First-principles data

hydroxylated α-Al2O3(0001) (15.3 bridging OH/nm²), surface Al atom (bonded to 6 O; 1.2 Å below the surface's top heavy atom; one of 7 alike) / HSE06 ΔSCF on r2SCAN+rVV10 geometries (remark: its calibration, in a metal, may not carry over) / Al 2p3/2 binding energy (referenced to the vacuum level, calibrated to one measured line) 77.71 eV